Crystal & Theory & Remark & 0 K thermochemical threshold energy [eV] \\
\hline
gas-phase dissociative ionization e⁻ + LaMe2(OH) → LaMe(OH) + CH3⁺ + 2 e⁻ & CCSD(T)//ωB97X-D3(BJ) & not checked against measurements & 12.39 \\